Computed values

Compound  Symmetry  Case  Functional  Remark  Result  expt.
AlLaN2  Pbca, orthorhombic  -  DFT-HSE06  -  calculated band gap 3.11 eV  -
ordered In0.25Ga0.75N  Pmn2_1, orthorhombic  -  DFT-HSE06  -  volume 12.3 Å³/atom  -
Cd3Hg3CsGeAs3Se12(01-12)  R3, rhombohedral  -  r²SCAN+rVV10  may be polar  surface energy 0.53 J/m2  -
ordered Cd0.25Zn0.75Se  I-42m, tetragonal  -  r²SCAN+rVV10  -  volume 23.8 Å³/atom  -
rock-salt SiC  Fm-3m  wavelength: 633, thickness: 10  DFT-r2SCAN  -  redness a* -1; yellowness b* -4; chroma C* 4; share of sunlight that a flat surface absorbs 73 %; transmittance of daylight through a film 10 nm thick 81 %; width of the hyperbolic range of photon energy 0.00 eV  -
IrSbTe  P2_13, cubic  -  DFT-r2SCAN  -  density 10.95 g/cm³; energy above competing phases -89 meV/atom; cohesive energy 4.45 eV/atom  density = 11.2 g/cm³ (pyrite type, 298 K, ordered, X-ray density)
MgTiRuS4  Imma  (112) surface  DFT-r2SCAN  perhaps lowered by a distortion  surface energy 0.60 J/m2  -
Bi2PbPo4  R-3m, rhombohedral  -  HSE06+D3  -  volume 34.5 Å³/atom  -
Ga3LiAs2Se2  P-4m2, tetragonal  -  r²SCAN+rVV10  -  density 4.79 g/cm³; energy above competing phases 13 meV/atom; cohesive energy 3.51 eV/atom  -
AgNaSb2  Pna2_1, orthorhombic  -  DFT-HSE06  -  formation energy -0.22 eV/atom  -
IrMo(10-11)  P-6m2, hexagonal  -  DFT-r2SCAN  -  surface energy 3.00 J/m2  -
IrYH6(01-12)  R-3m, rhombohedral  -  DFT-r2SCAN  -  ionization potential 6.28 eV  -